| compound | symmetry | theory | theoretical band gap [eV] |
|---|---|---|---|
| Zr4MgSn | I422 | HSE06 | 0.00 |